DFT results

- Si(100)-(2×1), with one F on each dimer atom, etch step (*Si)2SiF2 → the surface without it + SiF2(g) (SiF2 leaving; once the site has reacted with 1 F2), 1.18 nm² cell: transition-state theory on HSE06-D3(BJ)//r2SCAN+rVV10 with a ωB97M-V cluster correction (remark: r2SCAN+rVV10 missed its lab check on barriers; the products lie above the transition state; the saddle may be that of another motion) lg(k/s⁻¹) for passage over the barrier at 25 °C -30.2, lg(k/s⁻¹) for passage over the barrier at 250 °C -10.6, lg(k/s⁻¹) for passage over the barrier at 600 °C -0.2